At the DFT (PBEsol) level, Si substituting for Mo at the coincidence interface of tetragonal MoSi2(110) with Si-terminated 3C-SiC(111) (one antisite atom per 0.71 nm², matched at 4:9 surface cells, rotated by 0.1°, SiC strained by -2% and -2.3%) (remark: not checked against measurements; an idealized interface, with no sites tried inside the SiC) shows a lowest segregation energy, referenced to a substitutional site in bulk MoSi2 (negative values favour segregation) of -2.93 eV.